compound, system, theory, remark, result
"unsupported ultrathin film of alpha-phase Ga2O3 (corundum, R-3c) consisting of 6 cation layers parallel to (0001)", "indexed with a = 5.0 Å, b = 5.0 Å, c = 13.4 Å, coverage of 2 H2O per 22 Å² on each surface", r2SCAN+rVV10, not checked against measurements, "⟨q_Bader⟩ of cations in cation layer 1 (surface layer = 1, average of both faces) 1.95 e; ⟨q_Bader⟩ of cations in cation layer 2 (surface layer = 1, average of both faces) 1.98 e; ⟨q_Bader⟩ of cations in cation layer 3 (surface layer = 1, average of both faces) 1.97 e"
amorphous InGaZnO4 quenched at 270 K/ps, "In atom (neighbours O at 2.08, 2.11, 2.13 and 2.48 Å; H at 1.85 Å; nearest metal Ga at 3.03 Å; 1.85 Å from the defect) at an O vacancy holding one H (charge -1; as H on metal; the missing O was bonded to 2 In and 1 Ga; nearest metals Ga at 1.6 Å, In at 2.1 Å, In at 2.7 Å, Ga at 3.5 Å and Ga at 3.6 Å)", r2SCAN ΔSCF, "not checked against measurements; a learned potential made the glass; it may ionize in a larger cell; metals trap two of the electrons, and in HSE06 such forms are almost never as stable as charge +1; without the cell's charged background, about 0.2 eV higher per unit of positive charge", indium 3d core-level binding energy minus its mean value in the film without defects -0.04 eV